Computed values

r2SCAN ΔSCF run on amorphous InGaZnO4 with a low mass density of 5.53 g cm⁻³, O atom (neighbours Ga at 1.84 Å (which has 4 O), Zn at 2.05 Å (4 O), Zn at 2.14 Å (4 O), Zn at 2.21 Å (5 O)), pristine structure from quench run 5 (remark: not checked against measurements; a learned potential made the glass) finished: core-level O 1s binding-energy shift (relative to its element's mean in the defect-free film) = -0.05 eV
HSE06 ΔSCF on r2SCAN geometries run on α-quartz SiO2 [P3221], Hf on Si's site, charge 0, atom: O with 2 Si at 1.62 to 1.63 Å, 3.4 Å from the defect (remark: such values missed their lab check) finished: core-level O 1s binding-energy shift (relative to the perfect crystal) = 0.10 eV
HSE06 ΔSCF run on Si(111) with an overlayer of SiO2, O atom (bonded to 2 Si at 1.59 to 1.60 Å with an angle of 141°; 5.9 Å into the amorphous SiO2 from the interface) in a stack (remark: atoms' shifts narrowly missed their lab check; one small model of the interface) finished: core-level O 1s binding-energy shift (relative to the mean line inside the amorphous SiO2) = -0.15 eV
LAK ΔSCF on r2SCAN geometries run on amorphous indium gallium zinc oxide with an atomic ratio of In:Ga:Zn = 4:1:1, O atom (neighbours Ga at 1.81 Å (which has 4 O), Ga at 1.87 Å (4 O), Zn at 1.95 Å (4 O)), pristine structure from quench run 2 (remark: not checked against measurements; a learned potential made the glass) finished: core-level O 1s binding-energy shift (relative to its element's mean in the defect-free film) = 0.64 eV
PBEsol ΔSCF on HSE06 geometries run on monoclinic ZrO2(001) on amorphous SiO2, O atom (bonded to 2 Si at 1.62 Å with an angle of 131°; 6.7 Å into the amorphous SiO2 from the interface) in a stack (remark: atoms' shifts narrowly missed their lab check; one small model of the interface; includes this model's interface dipole) finished: core-level O 1s binding-energy shift (relative to the mean line inside the monoclinic ZrO2) = 1.91 eV, initial-state part of the O 1s shift (relative to the mean line inside the monoclinic ZrO2) = -0.02 eV, final-state (screening) part of the O 1s shift (relative to the mean line inside the monoclinic ZrO2) = 1.93 eV
r2SCAN ΔSCF on r2SCAN+rVV10 geometries run on hydroxylated monoclinic HfO2(-111), with 2.3 terminal OH and 2.3 bridging OH per nm², O atom (in C6H18HfN3O3; bonded to H and O; donating an H bond to O) of the adsorbed product of the step O-Hf(NMe2)3* + O3 → O-Hf(NMe2)2(NMeCH2-OOOH)* (earlier: Hf(NMe2)4 binds at O-H and loses NMe2 as HNMe2), coverage 0.76 per nm² (remark: not checked against measurements; the product may have lower forms; less sure, as electrons probably drifted into a level that the hole pulls down) finished: core-level O 1s binding-energy shift (relative to O bonded to O in gaseous O3) = -3.23 eV, final-state (screening) part of the O 1s shift (relative to O bonded to O in gaseous O3) = -2.08 eV
RPBE ΔSCF on r2SCAN+rVV10 geometries run on clean W(110) surface, O atom (in C5MoO5; bonded to C, and to 2 W of the surface) of the adsorbed product of the step Mo(CO)6 → Mo(CO)5* + CO*, adsorption density 0.88 nm⁻² (remark: not checked against measurements; the product may have lower forms) finished: core-level O 1s binding-energy shift (relative to O bonded to C in gaseous hexacarbonylmolybdenum, after adding the adsorbate-free surface's work function) = -3.43 eV
r2SCAN ΔSCF run on HfZrO4 [Pc], vacancy of Hf next to interstitial H, polar orthorhombic phase, Hf and Zr in alternate (001) planes, charge -1, atom: O with 1 H at 0.98 Å and 2 Zr at 2.09 to 2.17 Å, 1.0 Å from the defect (remark: such values missed their lab check) finished: core-level O 1s binding-energy shift (relative to the same site in the perfect crystal) = 1.22 eV, core-level O 1s binding-energy shift (relative to the mean over O's sites in the perfect crystal) = 1.00 eV, initial-state part of the O 1s shift (relative to the same site in the perfect crystal) = 0.52 eV, final-state (screening) part of the O 1s shift (relative to the same site in the perfect crystal) = 0.70 eV